When MgZnSe2 (Cm) is calculated with MACE-MPA-0 (machine-learned potential), the K0 is 51 GPa.
We ran DFT (PBEsol) on K3Sb2 (C2/c) and found that its K0 is 16 GPa.
When Sn5GeSe6 (C2/m) is calculated with MACE-MPA-0 (machine-learned potential), the K0 is 48 GPa.
When MnPt4Fe2Co3 (P2/m) is calculated with PET-OMat-S (machine-learned potential), the K0 is 135 GPa.
When AgCu2 (P3_112) is calculated with DFT (PBEsol), the K0 is 148 GPa.
We ran MACE-MPA-0 (machine-learned potential) on V5Cr4Zn (P4/mmm) and found that its K0 is 200 GPa.
When Sc6Pd4CuAg (I4/mmm) is calculated with PET-MAD-S 1.6 (machine-learned potential), the K0 is 94 GPa.
We ran PET-OMat-S (machine-learned potential) on Co3NiCu2 (P-6m2) and found that its K0 is 174 GPa.
When Ta2Mo9 (P-1) is calculated with DFT (PBEsol) (remark: doubtful: it relaxed to a cell whose proportions differ from the given one's by over 8%), the K0 is 268 GPa.
We ran PET-OMat-S (machine-learned potential) on V2MnSn5Si (C2) (remark: doubtful: it relaxed to a cell whose proportions differ from the given one's by over 8%) and found that its K0 is 48 GPa.
When L12 Pt3Al is calculated with DFT (PBEsol), the K0 is 253 GPa.
When Fe2Co2Pd4AsP3 (Fmm2) is calculated with MACE-MPA-0 (machine-learned potential), the K0 is 175 GPa.